Simulation summary

## InAl₃Sb₄ in No. 1
r2SCAN results
remark: doubtful
electron band mass: 0.20 m0

## CaBi₂S₄ in No. 166
r2SCAN results
electron band mass: 0.31 m0

## Sc2GaF9 in P-3m1
r2SCAN results
remark: doubtful: two programs disagree under PBEsol
electron band mass: 4.37 m0

## InAlPSb in No. 9
PBEsol+D3(BJ) results
electron band mass: 0.08 m0

## ZrSe₂ in No. 186, ultrathin sheet, 4 layers thick
HSE12 results
electron band mass: 0.38 m0

## LaTl₅S₄ in No. 12
PBEsol results
electron band mass: 0.32 m0

## Y₄N₂Br₅Cl in No. 8
r2SCAN results
electron band mass: 1.23 m0

## Sn₂Ge₈Se₅STe₄ in No. 38
r2SCAN results
electron band mass: 0.19 m0

## InAl3AsSb3 in Cm
PBEsol results
electron band mass: 0.08 m0

## Pb₂CdSeTe₂ in No. 156
WC results
remark: doubtful: the gap is so narrow that the bands may be inverted
electron band mass: 0.19 m0

## Mo₂SeTe₃ in No. 8, ultrathin sheet, number of layers: 1
r2SCAN+rVV10 results
electron band mass: 0.59 m0

## Pb2SSe, sheet
GLLB-SC results
electron band mass: 0.18 m0

## AsSeCl in No. 156
LDA results
electron band mass: 0.28 m0

## In₂SeS in No. 44
HISS results
electron band mass: 0.17 m0

## Mo₃Se₂S₂Te₂ in No. 8
vdW-DF2 results
remark: doubtful
electron band mass: 1.03 m0

## AlB₇Sb₈ in No. 44
LDA results
electron band mass: 0.22 m0

## HgZn₂S₃ in No. 160
WC results
electron band mass: 0.11 m0

## InGa2TeSe2 in Cm, sheet, 2 layers
r2SCAN+D3(BJ)-ATM results
electron band mass: 0.17 m0

## CsKSr2STe2 in Cm
HSE06 results
electron band mass: 0.29 m0

## Cs₂H₄AsPO₈ in No. 5
TPSS results
electron band mass: 0.60 m0

## BeZnCuGaSe₄ in No. 82
TASK results
electron band mass: 0.21 m0

## Zn2Al3InSi2N8 in C2
PBEsol results
remark: doubtful: it relaxed to a cell whose proportions differ from the given one's by over 8%
electron band mass: 0.28 m0

## RhTeCl in No. 12, ultrathin sheet, 3 layers thick
rVV10 results
remark: doubtful
electron band mass: 0.68 m0

## NaAgTeI₆ in No. 146
r2SCAN+rVV10 results
electron band mass: 2.55 m0